{"compound": "Sc2InN3", "system": "(001) film, about 10 Å thick ({110} on the underlying cubic axes), with Ga for the outermost Sc", "method": "PBEsol", "work function [eV]": 5.11}